DFT results

According to DFT (r2SCAN), P substituting for Si at the (112)[1-10] symmetric tilt grain boundary in C11b MoSi2 (substituting for Si 2.8 Å from the boundary plane, one solute atom per 0.82 nm²) (remark: not checked against measurements) has an energy of the segregated solute minus that of the solute on a substitutional site in bulk MoSi<sub>2</sub> of -0.10 eV.